{"formula": "skutterudite Co2Ge3S3", "sg": "R-3", "case": "(11-20) surface, ending in Ge2S2 over Co4Ge2S2, from the bulk band edges", "xc": "r2SCAN meta-GGA", "electron affinity [eV]": 4.13}
{"formula": "Ir3Si2", "sg": "P-3m1", "case": "(0001) slab, terminated by a half layer of Ir over Si", "xc": "r2SCAN meta-GGA", "tensile surface stress averaged over directions [N/m]": 3.1}
{"formula": "NiPSe3", "sg": "R-3", "xc": "r2SCAN+rVV10", "layer thickness between outermost nuclei [Å]": 3.18, "layer strain when freed [%]": 0.0, "layer spacing in the crystal [Å]": 6.56, "shortest contact between layers [Å]": 3.92}
{"formula": "Nb3Te0.75Pt0.25", "sg": "Pm-3n", "case": "random-alloy phase", "xc": "r2SCAN meta-GGA", "volume [Å³ per atom]": 18.1}
{"formula": "RuSbAs", "sg": "Pmn21", "case": "(011) surface, ending in As over As and Ru, from the bulk band edges", "xc": "r2SCAN meta-GGA", "ionization potential [eV]": 4.97}
{"formula": "monoclinic ZrO2", "sg": "P21/c", "case": "Si_Zr-La_Zr pair", "xc": "r2SCAN meta-GGA", "remark": "the host may rearrange around La_Zr–Si_Zr(+1)", "binding energy (positive if they attract) (La_Zr(0) + Si_Zr(+1) → La_Zr–Si_Zr(+1)) [eV]": 0.90}
{"formula": "La3ONS2", "sg": "C2/m", "case": "F_O defect", "xc": "HSE06 hybrid DFT", "transition level above valence band (+1/0) [eV]": 2.88, "transition level below conduction band (+1/0) [eV]": 0.04}
{"formula": "Mg4TeSe2S", "sg": "P-4m2", "case": "F_Se defect, in the growth that favours it most", "xc": "r2SCAN+rVV10 with HSE06 band edges", "remark": "further charges may be stable", "formation energy with Fermi level in mid gap [eV]": 1.42}
{"formula": "CdMgTe2", "sg": "I-42d", "case": "Al_Mg defect", "xc": "r2SCAN+rVV10 with HSE06 band edges", "transition level above valence band (+1/0) [eV]": 2.42, "transition level below conduction band (+1/0) [eV]": 0.03}
{"formula": "Zn3Se2S", "sg": "Cc", "case": "S on Zn's site, site 4a at 0.02 0.42 0.01", "xc": "HSE06 hybrid DFT", "transition level above valence band (+2/+1) [eV]": 0.09, "transition level below conduction band (+2/+1) [eV]": 2.58, "transition level above valence band (+1/0) [eV]": 0.49, "transition level below conduction band (+1/0) [eV]": 2.18, "transition level above valence band (0/-1) [eV]": 1.67, "transition level below conduction band (0/-1) [eV]": 1.00}
{"formula": "HgBeS2", "sg": "I-42d", "case": "Ni on Hg's site, in the growth that favours it most", "xc": "r2SCAN with HSE06 band edges", "remark": "further charges may be stable", "formation energy with Fermi level in mid gap [eV]": 0.44}
{"formula": "DyPtP", "sg": "P-6m2", "case": "(0001) surface, ending in half a plane of Dy over PtP", "xc": "r2SCAN meta-GGA", "work function [eV]": 2.30}
{"formula": "TiRu3O8", "sg": "Immm", "case": "dilute Al solute", "xc": "r2SCAN meta-GGA", "remark": "it replaces Ti; with a chemical potential of -7.78 eV for the replaced atom", "heat of solution from its element [eV]": -6.45}
{"formula": "příbramite (CuSbSe2)", "case": "(102) slab, terminated by Se over 2 Cu", "xc": "r2SCAN+rVV10", "outer atoms move out from slab middle (Se) [Å]": 0.10}
{"formula": "Nb3AsTe3", "sg": "P63/m", "case": "(10-10) slab, terminated by Te over Nb", "xc": "r2SCAN meta-GGA", "surface energy [J/m²]": 0.73}
{"formula": "CuPt-ordered AlGaAs2", "sg": "R3m", "xc": "r2SCAN with HSE06 band edges", "p type limit above valence band [eV]": -0.52, "n type limit below conduction band [eV]": -0.33}